{"compound": "amorphous In-Ga-Zn oxide (In:Ga:Zn = 3:2:1)", "system": "O atom (bonded to 3 In and 1 Zn; 3.39 Å from the defect) at an O vacancy holding one H (charge +1; as H on metal; the missing O was bonded to 2 In and 2 Ga; nearest metals Ga at 2.1 Å, In at 2.2 Å, In at 2.2 Å, Ga at 2.4 Å and In at 3.5 Å)", "method": "HSE06 on r²SCAN geometries", "remark": "such values missed their lab check; a learned potential made the glass", "¹⁷O NMR quadrupolar coupling parameter C_Q [MHz]": 3.97}
{"compound": "gas-phase dissociative electron attachment e⁻ + nOctSH → CH3CH2CH2CH2CH2CH2CH2 + CH2SH⁻", "system": "parent molecule: 1-octanethiol", "method": "ωB97M-V//ωB97X-D3(BJ)", "remark": "not checked against measurements", "0 K thermochemical threshold energy [eV]": 2.98}
{"compound": "short-circuited Pt(110)/wurtzite Al0.67Sc0.33N(0001)/Pt(110) capacitor", "system": "single-domain film of 8 cation layers, minority cations ordered in zigzag chains, sharp interfaces, fcc Pt electrodes strained to the film lattice", "method": "LDA on r²SCAN+rVV10 geometries", "remark": "not checked against measurements; the electrode is strained by up to 6.5%", "out-of-plane electric field Ez inside the film (negative if antiparallel to P) [MV/cm]": -0.9}
{"compound": "gaseous Sn(O)Me", "system": "name: methyloxotin", "method": "ωB97X-D3(BJ)", "ZPVE [eV]": 0.993, "harmonic frequency of the softest vibrational mode [cm⁻¹]": 78, "largest harmonic wavenumber [cm⁻¹]": 3176}
{"compound": "initially clean NiSi(010) (Pnma setting, b the shortest axis) after adsorption of 0.9 H/nm²", "system": "reaction 1/2 H2(g) → H(surface), A = 1.13 nm² per surface cell", "method": "RPBE//r²SCAN+rVV10", "remark": "not checked against measurements; the starting surface has a lower form", "mean energy change of the reaction on going from zero to this coverage [eV]": -0.45}
{"compound": "a single Mo adatom on Cu(111) with Pd in a quarter of its top layer", "method": "r²SCAN+rVV10", "remark": "the added element's arrangement is assumed", "closest Cu separation at the diffusion saddle point (lowest-barrier hop) [Å]": 2.49, "perpendicular height at the transition state for the most favourable hop, referenced to the clean surface's highest atom [Å]": 2.07, "Bader charge at the saddle point of the lowest-barrier hop [e]": 0.47, "abs(μ_spin) on the adatom (Hirshfeld, easiest-hop saddle) [μB]": 4.29}
{"compound": "amorphous HfO2 with 6.7×10¹⁴ OH/cm²", "system": "reaction PCl3 → PCl2* + Cl*, slab cell with a surface area of 1.19 nm²", "method": "ωB97M-V//r²SCAN+rVV10", "remark": "not checked against measurements; one patch of a glass that a learned potential made; other bonds change too", "final-state energy with products adsorbed, relative to reactants at infinite separation [eV]": -2.15}
{"compound": "TiO2 in the rutile structure with Ti partially replaced by Y and P (1 and 1, respectively, in 8 formula units)", "system": "most stable configuration found, fully relaxed cell, P1 symmetry, parent rutile axes a ≤ b, monodomain response at 0 K and fixed strain", "method": "PBEsol", "remark": "the same calculation in r2SCAN+rVV10 missed its lab check; the cell is polar, so this may be a frozen ferroelectric's response; undoped rutile TiO2 comes out much too soft", "effective dielectric constant along the b axis over a ±1 MV/cm field range": 52.2, "P_ind along b (E = 1 MV/cm, stiffer sense) [μC/cm²]": 4.47, "stored energy density at 1 MV/cm along the b axis for the stiffer field polarity [J/cm³]": 2.22, "field-induced polarization at 1 MV/cm along b in the softer sense [μC/cm²]": 4.60, "b-axis energy storage density (ESD) at 1 MV/cm in the softer sense [J/cm³]": 2.31}
{"compound": "clean AlN(10-10)", "system": "etch step SF4(g) → 2 F (each on 1 Al) + SF2 (on 1 N) (SF4 breaking its S-F bond), 0.93 nm² slab model", "method": "r²SCAN+rVV10", "remark": "not checked against measurements; no saddle was found", "barrier height above the first point on the reaction path [eV]": 0.00}
{"compound": "Na+Sc co-substituted rocksalt ZnO (cation-site fractions: 4.17% Na, 4.17% Sc)", "system": "fully relaxed, single Zn44Na2Sc2O48 SQS", "method": "PBEsol", "remark": "the same calculation in r2SCAN+rVV10 missed its lab check", "energy relative to the wurtzite phase [meV per formula unit]": 165.1}
{"compound": "gas-phase dissociative ionization e⁻ + CuH(hfac) → Cu(hfac)⁺ + H + 2 e⁻", "system": "hfac: hexafluoroacetylacetonato", "method": "PBE0-D3(BJ)//ωB97X-D3(BJ)", "remark": "not checked against measurements", "0 K thermochemical threshold energy [eV]": 10.43}
{"compound": "the reaction CH3CC* → CH2CC* + H* on Ru(0001)", "method": "RPBE//rev-vdW-DF2", "remark": "not checked against measurements", "ΔE of reaction with adsorbates at infinite separation [eV]": 0.34}